DFT results

According to transition-state theory on HSE06-D3(BJ)//r2SCAN+rVV10, the reaction O-H* + Ru(dmbd)(CO)3 → O-Ru(CO)3(dmbd·H)* (Ru(dmbd)(CO)3 = tricarbonyl(2,3-dimethylbutadiene)ruthenium) at a full inhibitor layer of bis(dimethylamino)dimethylsilane (bound by SiMe2(NMe2)2 + H* → SiC4H12N* + C2H7N; 0.7 per nm²) on methylated amorphous SiO2 with 2.8 Si-CH3/nm² and 1.4 OH/nm² (model of SiOCH) (at a gas pressure of 10 Pa, in a 1.45 nm² simulation cell) (remark: not checked against measurements; one patch of a glass that a learned potential made; the product can fall back, so it assumes a further step that takes 1 s; the slab may have a lower form; with estimated vibrations) has a lg(r_net / s⁻¹) per site, competing pathways excluded, T = 150 °C of -39.7, a lg(r_net / s⁻¹) per site, competing pathways excluded, T = 250 °C of -35.0 and a lg(r_net / s⁻¹) per site, competing pathways excluded, T = 350 °C of -31.9.

At the transition-state theory on rev-vdW-DF2//r2SCAN+rVV10 level, the reaction Mo(CO)6 → MoC6O6(NH2)* (in which the surface's Si-N bond parts, with what it took from the surface in brackets) at a full inhibitor layer of butyltrihydroxysilane (bound by Si(nBu)(OH)3 + NH2* → SiC4H11O3* + NH3; 3.4 per nm²) on a-Si3N4 slab terminated by NH2 (4.3 nm⁻²) and NH (4.3 nm⁻²) (at a gas pressure of 10 Pa, in a 1.16 nm² simulation cell) (remark: not checked against measurements; from a constrained structure, not a true saddle; its edge-sharing tetrahedra may be unusually reactive; one patch of a glass that a learned potential made; the final products' energy is unknown; the slab has a lower form; with estimated vibrations) shows a lg(r_net / s⁻¹) per site, competing pathways excluded, T = 150 °C of -49.1, a lg(r_net / s⁻¹) per site, competing pathways excluded, T = 250 °C of -39.8 and a lg(r_net / s⁻¹) per site, competing pathways excluded, T = 350 °C of -33.4.

At the transition-state theory on r2SCAN+rVV10 level, the reaction [C8H17S]* + Mo(CO)6 → [C8H17S]Mo(CO)5* + CO at a full inhibitor layer of 1-octanethiol (bound by OctSH + OH* → C8H17S* + H2O; 4.5 per nm²) on amorphous Al2O3 with 7.2 OH/nm² (at a gas pressure of 10 Pa, in a 1.11 nm² simulation cell) (remark: not checked against measurements; a higher saddle may lie on the way; an unconfirmed saddle; one patch of a glass that a learned potential made; the separated products may be too high; the slab has a lower form; with estimated vibrations) shows a lg(r_net / s⁻¹) per site, competing pathways excluded, T = 150 °C of -25.5, a lg(r_net / s⁻¹) per site, competing pathways excluded, T = 250 °C of -20.7 and a lg(r_net / s⁻¹) per site, competing pathways excluded, T = 350 °C of -17.4.

According to transition-state theory on optB88-vdW//r2SCAN+rVV10, the reaction HfCp(NMe2)3 → C11H22HfN3* + H* (by C-H scission; HfCp(NMe2)3 = (cyclopentadienyl)tris(dimethylamido)hafnium) at a full inhibitor layer of trichloro(propyl)silane (bound by Si(nPr)Cl3 → SiC3H7Cl* + 2 Cl*; 1.3 per nm²) on bare ruthenium(0001) (at a gas pressure of 10 Pa, in a 1.57 nm² simulation cell) (remark: not checked against measurements; assumes that the H is carried off; the inhibitors move aside, over an unknown barrier; with estimated vibrations) has a lg(r_net / s⁻¹) per site, competing pathways excluded, T = 150 °C of -0.6, a lg(r_net / s⁻¹) per site, competing pathways excluded, T = 250 °C of 2.0 and a lg(r_net / s⁻¹) per site, competing pathways excluded, T = 350 °C of 3.5.